| crystal | symmetry | system | theory | remark | result |
|---|---|---|---|---|---|
| a-InGaZnO4 | - | Zn atom (bonded to 4 O; 3.15 Å from the defect) at an O vacancy (charge 0; the missing O was bonded to 1 In, 1 Ga and 1 Zn; nearest metals Ga at 1.7 Å, Zn at 1.8 Å, In at 2.4 Å, Zn at 3.2 Å and In at 3.4 Å) | r2SCAN meta-GGA | not checked against measurements; a learned potential made the glass; with the core hole its sign may differ | initial-state chemical shift of the Zn 1s binding energy from its mean in the defect-free film -0.04 eV; Zn 1s binding energy shift without final-state effects, relative to the same atom in the absence of the defect 0.00 eV |
| the gas-phase ion-pair formation e⁻ + PCl2(NEt2) → PCl2⁻ + NEt2⁺ (rearranged) + e⁻ | - | - | ωB97M-V//ωB97X-D3(BJ) | not checked against measurements | thermochemical threshold at 0 K 6.59 eV |
| a-WO3 surface (4.1 OH nm⁻²) representing the native oxide of tungsten | - | reaction HfCp(OMe)3 → Hf(C5H5)(OMe)2* + OMe* (HfCp(OMe)3 = (cyclopentadienyl)trimethoxohafnium), lateral cell area 1.46 nm², under 10 Pa of gas | transition-state theory on optB88-vdW//r2SCAN+rVV10 | r2SCAN+rVV10 missed its lab check on sticking probabilities; a lower path may exist; a structure isn't fully relaxed; one patch of a glass that a learned potential made; other bonds change too; the adsorbed molecule has a nearly broken bond; with estimated vibrations | log10 of the surface reaction rate constant relative to the adsorbed state, k in s⁻¹, T = 250 °C 8.7 |
| Ge(100)-(2×1):H,OH (one of each per dimer, OH at the same end of every dimer in a row) | - | band of the rock of CH3 bonded to Si (the highest in wavenumber of 3 such; 3 modes per cell) at the reacting site after the step O-H* + SiMe3(NMe2) → O-SiMe3* + HNMe2, simulation cell of 1.3 nm² | DFT (PBEsol) | not checked against measurements; the product may have lower forms; rough, from few k-points | per-cell infrared absorption intensity summed over x and y in the surface plane 240 km/mol |
| bare Ru(0001) | - | reaction C2H5O* + H2 → EtOH + H* at a full inhibitor layer of ethanol (bound by EtOH → C2H5O* + ½ H2; 5.7 per nm²), 1.57 nm² cell | r2SCAN+rVV10 | this method missed its lab check on layers' densities and losses; a barrierless path may exist; a higher saddle may lie on the way; includes a rearrangement of the surface; the adsorbed molecule has a nearly broken bond | activation energy from the adsorbed state 0.23 eV |
| dissociative electron attachment to gas-phase MoO2Br yielding MoO2⁻ + Br | - | - | CCSD(T)//ωB97X-D3(BJ) | not checked against measurements; some of this molecule's thresholds have a large triples correction | thermochemical threshold at 0 K 1.91 eV |
| pristine NiO(100) surface | - | reaction Ni* + 2 H(Me2amd)(g) → Ni vacancy holding 2 H + Ni(Me2amd)2(g) (Me2amd = N,N'-dimethylacetamidinate) at a top Ni atom (originally bonded to 5 O), cell area 1.38 nm² | r2SCAN+rVV10 | this method missed its lab check on which materials etch | overall reaction energy per atom removed 1.00 eV |
| F atom adsorbed on the Si-terminated NbSi2(10-12) surface | - | - | optB88-vdW//rev-vdW-DF2 | the same calculation in rev-vdW-DF2 missed its lab check | adsorption energy E_ads (negative = bound) -5.13 eV; E_f (vs. HF(g), H2(g)) -1.34 eV |
| amorphous mixed oxide of indium, gallium and zinc in the atomic proportions 5:1:6 | - | O atom (bonded to 2 In and 2 Zn; 2.92 Å from the defect) at an O vacancy holding two H (charge +2; as one H on metal and a hydroxyl; the missing O was bonded to 1 In and 3 Zn; nearest metals Zn at 1.8 Å, In at 2.0 Å, Zn at 2.4 Å, Zn at 2.4 Å and In at 3.6 Å) | LAK on r2SCAN geometries | such values missed their lab check; a learned potential made the glass; includes a lasting rearrangement of the glass; the sign means little, as η is near 1 | C_Q(¹⁷O) 1.46 MHz |
| the aqueous cleavage of the Si-O bond of Si(OH)F2-OSi(OH)3 (a cluster model of SiO2) by acid hydrolysis with H3O⁺ | - | 3 further explicit waters, etchant at 1 mol/L, an alternative to the lowest path found, associative path | LC-ωPBE-D3(BJ)/SMD//B3LYP-D4 | this method missed its lab check; probably too high, as the hydronium must stay beside the bond | Gibbs free energy barrier at 25 °C (largest rise from the reactants or any preceding minimum) 82.3 kJ mol⁻¹ |
| hydroxylated (-111) surface of monoclinic ZrO2, with 4.5 bridging OH groups per nm² | - | reaction C2H3O2* + H2O → AcOH + OH* at a full inhibitor layer of acetic acid (bound by AcOH + OH* → C2H3O2* + H2O; 4.5 per nm²), lateral cell area 1.33 nm², under 10 Pa of gas | transition-state theory on ωB97M-V//r2SCAN+rVV10 | r2SCAN+rVV10 missed its lab check on layers' densities and losses | EA (Arrhenius) for volatile product desorption at 250 °C 1.02 eV; log10 of the first-order rate constant for desorption of the gaseous product in s⁻¹ at 250 °C 8.8 |
| 180° ferroelectric domain wall lying in the (31-40) plane of wurtzite ZnS | - | IDB* inversion domain boundary, kinks every 3½ unit cells, wall step by motion of these kinks, biaxial strain of -4% normal to the c axis | DFT (PBEsol) | not checked against measurements | EDW 232.4 mJ/m²; Peierls barrier of the domain wall per unit area 92.1 mJ/m²; ΔP across the domain wall 144.9 μC/cm² |
| reaction MoO2Cl2(AsH3)⁺(g) → MoO2Cl(AsH3)(g) + Cl⁺(g) | - | - | ωB97M-V//ωB97X-D3(BJ) | not checked against measurements | ΔE_diss(0 K) 7.19 eV |
| Ni3Si (nickel silicide) | Pm-3m, #221 | V_Ni–F complex, F neighbouring 1 Si and 2 Ni, vacancy creation included, F from HF precursor giving off H2, Ni removed to its elemental phase | PBEsol on rescaled r2SCAN geometries | not checked against measurements | E_sol (no ZPE) 4.12 eV; ΔE_sol (with r2SCAN ZPE correction) 4.06 eV |
| cyclo[CH(SiI)CHCHCHCH] adsorbed on Si-terminated hexagonal MoSi2(10-11) | - | - | rev-vdW-DF2 | - | shortest I–Si bond length between adsorbate and surface 2.82 Å; shortest Si–Mo bond length between adsorbate and surface 2.55 Å; nearest-neighbour distance from adsorbate Si to surface Si 2.67 Å; shortest C–Si bond length between adsorbate and surface 1.94 Å; d(I–Si) in the adsorbate 2.84 Å; d(Si–C) in the adsorbate 1.95 Å |
| Cu | Fm-3m, #225 | decohesion at a (111) layer of rhodium atoms substituting for copper, 4.52 Rh atoms/nm² (1 per 4 primitive surface cells), charge-neutral supercell, cleaved between atomic layers 2.06 Å apart | RPBE on rescaled r2SCAN geometries | the same calculation in r2SCAN missed its lab check | change in relaxed cleavage energy per rhodium atom (energy of segregation from the crystal to the cleaved surface, negative means embrittlement) 0.22 eV; change in relaxed work of separation ΔW_sep/W_sep,0 relative to the pure crystal 6.8 % |